[MACE-MPA-0 (machine-learned potential)] NaLiGe2Cl6 [R3]: Hill-averaged shear modulus G_H = 2.77 GPa, E_VRH = 7.37 GPa, C11 = 15.04 GPa, C12 = 6.45 GPa, C13 = 2.39 GPa, C33 = 12.75 GPa
[HSE06+BSE] CsKTeF6 [P312], +2.4% shear, axes [0001] and [11-20]: E_b^exc of the direct-exciton ground state = 2.194 eV, energy of the first bright exciton = 3.227 eV, energy at which optical absorption first reaches 10 per micrometre = 3.163 eV, power reflection coefficient at 589 nm = 5.423 %, real refractive index (589 nm) = 1.607
[PBEsol+DMFT] MnCu4ZnAlGa [P4/mmm], on the lattice of MnCu4ZnInGa: largest lasting magnetic moment of any d shell in the paramagnetic regime = 3.383 μ_B, max. instantaneous d moment = 3.548 μ_B
[r²SCAN+D3(BJ)] Ti6PdSn [P3]: formation energy from the elements = -0.38 eV atom⁻¹
[DFT (PBEsol)] Ba2PdNiSb2 [P-6m2], +1.2% biaxial strain in the (0001) plane: near-Fermi-level density of states (DOS, window half-width ≈ 0.2 eV) = 0.933 states/eV per atom, spin polarisation in the vicinity of the Fermi level = -15.57 %, maximum spin magnetic moment on a single atom = 0.243 μ_B, strain energy = 3.580 meV atom⁻¹, average in-plane stress (tensile positive) = 1.638 GPa
[DFT (PBEsol)] PdAgSn6 [R-3]: formation energy from the elements = -0.10 eV atom⁻¹
[optB88-vdW] Sc5IrGa2 [I4/mmm] (remark: doubtful: it includes the strain energy of another functional's geometry): formation energy from the elements = -0.56 eV atom⁻¹
[PBEsol+DMFT] CoNi [Pmma]: largest lasting magnetic moment of any d shell in the paramagnetic regime = 1.012 μ_B, max. instantaneous d moment = 1.668 μ_B, quasiparticle mass renormalisation = 2.441
[HSE12s] YGa [Cmcm]: calculated energy gap = 0.00 eV
[DFT (PBEsol)] ZnCoAl4O8 [F-43m]: volume = 9.5 Å³ per atom
[PET-MAD-S 1.6 (machine-learned potential)] Y3RuPb3Ge2 [P-62m]: minimum optical phonon frequency ω_min at the Γ point (imaginary modes negative) = 69.91 cm-1
[mBEEF] EuTaO4 [C2/c]: total magnetic moment per atom = 1.00 Bohr magnetons per atom
[DFT (r2SCAN)] SnPb2S3 [P-3m1]: ρ_calc = 6.707 g/cc, average nearest-neighbor distance ⟨d_NN⟩ = 2.950 Å, cell parameter a = 4.188 Å, lattice parameter c = 10.26 Å, average distance from the S site to its 6 nearest neighbors = 2.962 Å
[DFT (r2SCAN)] Fe5Zn [P4/mmm]: near-Fermi-level density of states (DOS, window half-width ≈ 0.2 eV) = 0.513 states/eV per atom, spin polarisation in the vicinity of the Fermi level = -41.91 %, maximum spin magnetic moment on a single atom = 2.733 μ_B
[DFT (r2SCAN)] CdSc2Zr [P4/mmm]: near-Fermi-level density of states (DOS, window half-width ≈ 0.2 eV) = 0.957 states/eV per atom
[hybrid DFT (HSE06)] RhBiSe [P2_13], at p = 3 GPa: energy at which optical absorption first reaches 10 per micrometre = 1.462 eV, power reflection coefficient at 589 nm = 50.06 %, real refractive index (589 nm) = 4.696, extinction coefficient k at 589 nm = 2.274, real refractive index (193 nm) = 1.270, extinction coefficient k at 193 nm = 2.161